Computed values

1. CaSi2Al2 (space group P4/nmm), on the lattice of CaGa2Al2: BEEF-vdW D(E) averaged from about 0.2 eV below to about 0.2 eV above EF 0.534 states/eV per atom